{"compound": "Al5As4Sb", "space_group": "R3m", "method": "PBEsol", "bulk modulus B0 [GPa]": 67}
{"compound": "tetragonal ordered CdSn₀.₅Si₀.₅As₂", "space_group": "I4̄", "method": "LDA", "bulk modulus B0 [GPa]": 67}
{"compound": "cubic MgIn₃O", "space_group": "Pm3̄m", "method": "MACE-MPA-0 (machine-learned potential)", "bulk modulus B0 [GPa]": 23}
{"compound": "cubic K₂TiTeO₆", "space_group": "Fm3̄m", "method": "LDA+U", "bulk modulus B0 [GPa]": 181}
{"compound": "hexagonal AsTeBr", "space_group": "P6₃mc", "method": "rev-vdW-DF2", "bulk modulus B0 [GPa]": 27}
{"compound": "hexagonal Sr₃BSbO₃", "space_group": "P6₃/mmc", "method": "PBEsol", "bulk modulus B0 [GPa]": 57}
{"compound": "tetragonal HfTi₂Zn", "space_group": "P4/mmm", "method": "HSE06", "bulk modulus B0 [GPa]": 115}
{"compound": "tetragonal YZnGa₅", "space_group": "P4/mmm", "method": "SevenNet-0 (machine-learned potential)", "bulk modulus B0 [GPa]": 54}